Computed values

crystal  symmetry  theory  remark  CBM effective mass [mₑ]
monoclinic Ca4MgZnO6  C2/m  BEEF-vdW  -  0.43
tetragonal AgZnSbO4  I-4  r2SCAN meta-GGA  -  0.29
rhombohedral In3GaAlP5  R3m  vdW-DF  -  0.12
trigonal K3NaMoWO8  P3m1  DFT (PBEsol)  doubtful  4.80
trigonal BaGaSb  P3m1  mTASK  -  0.22
tetragonal KRb3Sr4BiAs3  I4mm  DFT (PBEsol)  -  0.20
monoclinic K2PdS3  C2/m  r²SCAN+rVV10  doubtful  2.36
trigonal HfZr3SSe7  P3m1  r²SCAN+rVV10  -  0.54
triclinic Mg3HgZn2S2Se4  P1  HSE06 hybrid DFT  -  0.18
trigonal Sn2Bi2STe4  P-3m1  HSE06 hybrid DFT  -  0.13
tetragonal NaAlHfO4  I-4  HSE06 hybrid DFT  -  0.54
cubic NaBaAs  F-43m  r2SCAN meta-GGA  -  0.23